DFT results

Sc2HCl2 in P-3m1, no. 164; DFT-r2SCAN; variation of reflectance R with polarisation at 633 nm 29 points; mean interband contribution to Im ε between 800 and 2500 nm 7.0; average 700–1350 nm optical absorption per particle volume for a small spherical nanoparticle in water 9.3 μm² per μm³; average 400–700 nm optical absorption per particle volume for a small spherical nanoparticle in water 23.2 μm² per μm³
Y4S5 in I4/m, no. 87; r²SCAN+rVV10; variation of reflectance R with polarisation at 633 nm 16 points; mean interband contribution to Im ε between 800 and 2500 nm 5.4; average 700–1350 nm optical absorption per particle volume for a small spherical nanoparticle in water 30.2 μm² per μm³; average 400–700 nm optical absorption per particle volume for a small spherical nanoparticle in water 11.1 μm² per μm³
Sc5S6 in C2/m, no. 12; DFT-r2SCAN; variation of reflectance R with polarisation at 633 nm 9 points; mean interband contribution to Im ε between 800 and 2500 nm 9.2; average 700–1350 nm optical absorption per particle volume for a small spherical nanoparticle in water 29.9 μm² per μm³; average 400–700 nm optical absorption per particle volume for a small spherical nanoparticle in water 11.7 μm² per μm³
BaTaO3 in Pm-3m, no. 221; DFT-r2SCAN; variation of reflectance R with polarisation at 633 nm 0 points; mean interband contribution to Im ε between 800 and 2500 nm 0.2; average 700–1350 nm optical absorption per particle volume for a small spherical nanoparticle in water 48.81 μm² per μm³; average 400–700 nm optical absorption per particle volume for a small spherical nanoparticle in water 17.2 μm² per μm³